- In$_{4}$ZnP$_{4}$S in R3m, rhombohedral: r2SCAN meta-GGA electron effective mass m* 0.10 m_0
- Al$_{6}$CoRu$_{5}$ in P4/mmm, tetragonal: GGA-PBEsol volume per atom 13 A^3/atom
- RbAg3Te2 in P-3m1: GGA-PBEsol lowest zone-centre optic mode frequency (negative when imaginary) 38.59 cm-1, ε$_{∞}$ (isotropic average) 6.091, n$_{∞}$ (orientational average) 2.468, signed birefringence (n$_{ε}$ − n$_{ω}$) -0.180
- Al$_{2}$Ru in Fddd, orthorhombic, (001) in-plane biaxial strain of -3%: DFT-LDA energy relative to the unstrained structure 32.66 meV/atom, mean in-plane normal stress in the tension-positive convention -13.92 GPa
- Sn$_{2}$CSi in C2, monoclinic: HSE06 hybrid DFT (remark: doubtful: it includes the strain energy of another functional's geometry) E$_{f}$ 0.6 eV/atom
- AuNaRb$_{3}$ICl$_{2}$ in Pm, monoclinic, applied [100]–[010] shear of +1.5%: HSE06 hybrid DFT (remark: without LO-TO splitting) top zone-centre optical mode 142 cm-1
- TiSi$_{3}$C$_{4}$ in R3m, rhombohedral, at 8 GPa: RS-DDH calculated E$_{g}$ 1.8 eV
- ZnCd$_{2}$S$_{3}$ in P6$_{3}$mc, hexagonal: PET-MAD-S 1.6 (machine-learned potential) isotropic average of the lattice thermal conductivity tensor at 300 K 6.722 W/mK, lattice thermal conductivity perpendicular to the c axis at 300 K 6.829 W/mK, κ$_{L}$ along the c axis at 300 K 6.508 W/mK, average lattice thermal conductivity of the isotopically pure crystal at 300 K 6.967 W/mK
- CsRb4AgO2Te in P4/mmm: GAM Debye temperature (elastic) 121.4 K
- TaW2Mo in F-43m: vdW-DF calculated E$_{g}$ 0.0 eV
- MgNiRuZr in F-43m, cubic: r2SCAN meta-GGA volume per atom 16 A^3/atom
- PdLaSb in F-43m, cubic: HSE06 hybrid DFT calculated minimum vertical band gap 1.340 eV, harmonic mean of the directional hole effective masses 0.166 m_0
- ScAsSSe3 in P1: TM (remark: doubtful) harmonic mean of the directional hole effective masses 1.158 m_0
- PtTe5 in Cmmm: optB88-vdW (remark: without LO-TO splitting) top zone-centre optical mode 157 cm-1
- thortveitite-type indium germanate: GGA-PBEsol lowest zone-centre optic mode frequency (negative when imaginary) -65.84 cm-1, ε$_{∞}$ (isotropic average) 3.996, n$_{∞}$ (orientational average) 1.999
- Al$_{2}$PtIr in Cmme, orthorhombic: BEEF-vdW DOS within ~0.2 eV of E$_{F}$ 0.468 states/eV per atom
- GaK$_{4}$B$_{3}$C$_{4}$ in Imm2, orthorhombic: GGA-PBEsol DOS within ~0.4 eV of E$_{F}$ 0.157 states/eV per atom, maximum phonon frequency at Γ (simulation cell) 1144 cm-1, mixing energy relative to KBC and KGaC in the P63/mmc structure 125.3 meV/atom
- Co2NiAl in P4/mmm, at 6 GPa: r2SCAN meta-GGA DOS within ~0.2 eV of E$_{F}$ 0.634 states/eV per atom, average band velocity magnitude at E$_{F}$ 2.601 10⁵ m/s, spin polarization near the Fermi level -66.56 %, largest local magnetic moment (spin contribution) 1.652 μB
- TiNi2In in Fm-3m: r2SCAN meta-GGA crystallographic density D$_{x}$ 8.332 g/cm3, mean nearest-neighbour distance 2.627 angstrom, lattice constant a 6.067 angstrom, average nearest-neighbor distance at the 8-coordinate In site 2.627 angstrom [lab value: a = 6.099 Å (Cu2MnAl type)]
- Mg3Zn3S2Te3Se in Cm, -2% uniaxial strain along [010]: GGA-PBEsol lowest zone-centre optic mode frequency (negative when imaginary) 31.42 cm-1, ε$_{∞}$ (isotropic average) 6.421, n$_{∞}$ (orientational average) 2.534
- V$_{2}$ZrN$_{3}$ in R32, rhombohedral, same cell size and shape as ZrNb$_{2}$N$_{3}$: HSE06 hybrid DFT largest local magnetic moment (spin contribution) 1.828 μB
- AgYTe2 in R3m: r²SCAN+D3(BJ) (remark: without LO-TO splitting) top zone-centre optical mode 216 cm-1
- ordered In$_{0.5}$Al$_{0.5}$P$_{0.5}$Sb$_{0.5}$ in Pmm2, orthorhombic, (001) in-plane biaxial strain of -3%: r2SCAN meta-GGA calculated E$_{g}$ 0.5 eV
- BaMoO$_{4}$ (barium molybdate) in I4$_{1}$/amd, tetragonal: r2SCAN meta-GGA electron effective mass m* 1.12 m_0